Simulation summary

formula & symmetry & method & result \\
\hline
SrMg₅Ir₂ & No. 71 & r2SCAN & resistivity times mean free path along worst axis 21.7 ×10⁻¹⁶ Ω m² \\
Y₂Ag₇Al₃ & No. 10 & r2SCAN & resistivity times mean free path along worst axis 20.7 ×10⁻¹⁶ Ω m² \\
Y₂Rh₃IrGa₄ & No. 115 & r2SCAN & resistivity times mean free path along worst axis 24.0 ×10⁻¹⁶ Ω m² \\
HfZr2NiRh2Al3 & Amm2 & r2SCAN & resistivity times mean free path along worst axis 50.1 ×10⁻¹⁶ Ω m² \\
TiNi₅Pt₆ & No. 65 & r2SCAN & resistivity times mean free path along worst axis 11.3 ×10⁻¹⁶ Ω m²; spin polarisation of current 26 % \\
LaAg₂Ga₂ & No. 129 & r2SCAN & resistivity times mean free path along worst axis 17.2 ×10⁻¹⁶ Ω m² \\
MgPt7Si2 & I4/mmm & r2SCAN & resistivity times mean free path along worst axis 16.5 ×10⁻¹⁶ Ω m² \\
Y₄Bi₃P & No. 65 & r2SCAN+rVV10 & resistivity times mean free path along worst axis 82.5 ×10⁻¹⁶ Ω m² \\
RhPdPt2 & P4/mmm & r2SCAN & resistivity times mean free path along worst axis 7.30 ×10⁻¹⁶ Ω m²; spin polarisation of current 0.0 % \\
Ti2NiB2 & P4/mbm & r2SCAN & resistivity times mean free path along worst axis 20.4 ×10⁻¹⁶ Ω m² \\
Fe2RuZnN & P4/mmm & r2SCAN & resistivity times mean free path along worst axis 28.7 ×10⁻¹⁶ Ω m² \\
Zr2TiInC & P4/mmm & r2SCAN & resistivity times mean free path along worst axis 23.0 ×10⁻¹⁶ Ω m²; spin polarisation of current -49 % \\
Zn2Ga & Cmcm & r2SCAN & resistivity times mean free path along worst axis 11.5 ×10⁻¹⁶ Ω m² \\
TiMoSi & No. 62 & r2SCAN & resistivity times mean free path along worst axis 21.7 ×10⁻¹⁶ Ω m² \\
Sr₃GaSn₃ & No. 12 & r2SCAN & resistivity times mean free path along worst axis 118 ×10⁻¹⁶ Ω m² \\
LaRhS & P-6m2 & r2SCAN & resistivity times mean free path along worst axis 210 ×10⁻¹⁶ Ω m² \\